Computed values

Within r²SCAN+rVV10, C49 zirconium disilicide is found to have a net spin moment of 0.00 μB per atom.
Within PBEsol, harmonic, CaMg$_{4}$GeSi$_{2}$ [P4/mmm] (element: Ca) is found to have a lowest zone-centre optic phonon wavenumber calculated with PBEsol (negative when imaginary) of 71 cm^-1, a highest Γ-point phonon frequency without LO-TO splitting (PBEsol) of 428 cm^-1, a minimum phonon wavenumber over wave vectors that double the unit cell (DFT-PBEsol, negative when imaginary) of 25 cm^-1, a largest imaginary phonon frequency from PBEsol (shown as negative, 0 if none) of 0 cm^-1, an ω$_{max}$ (PBEsol phonons) of 428 cm^-1 and an average phonon frequency (PBEsol) of 201 cm^-1.
CaAl$_{2}$Se$_{4}$ [Cccm] was studied in HSE06, where its theoretical energy band gap equals 3.90 eV.
ZrP$_{2}$O$_{6}$ [R$\bar{3}$] was studied in vdW-DF3-opt2, where its net spin moment equals 0.00 μB per atom.
CaAcRuIr$_{3}$ [R3m] was studied in linear response in PBEsol, where its λ$_{e}$-ph equals 1.45.
Ca3BiCl3 [Pm-3m] was studied in HSE06, where its theoretical minimum direct band gap equals 2.64 eV.
Within PBEsol, PtIn [P6/mmm] is found to have a bulk resistivity at room temperature of 7.4 micro-ohm cm.
KBaInAs$_{2}$ [Ima2] was studied in an optimally tuned hybrid (PBE-based), where its optimally tuned α$_{SR}$ equals 26.0 % and its Wannier function spread (tuning orbital) equals 3.57 Å².
potassium strontium fluorocarbonate [P$\bar{6}$m2] was studied in r2SCAN, where its ρ equals 3.04 g cm⁻³, its E$_{hull}$ (compound itself excluded from the hull) equals 8 meV atom⁻¹ and its cohesive energy equals 5.41 eV/atom.
magnesium molybdate [Cmcm] (gap: G0W0) was studied in the Bethe-Salpeter equation (on r²SCAN's bands), where its BSE-calculated electron–hole binding energy of the lowest-lying spin-singlet exciton equals 2.036 eV, its splitting between the lowest singlet and the first non-dark singlet equals 2 meV and its energy of the lowest singlet exciton relative to the lowest triplet equals 514.5 meV.
RbAsH$_{2}$ [Amm2] was studied in r²SCAN+rVV10, where its average volume per atom equals 20.8 Å^3/atom.
YBi [P63/mmc] was studied in r2SCAN, where its net spin moment equals 0.00 μB per atom.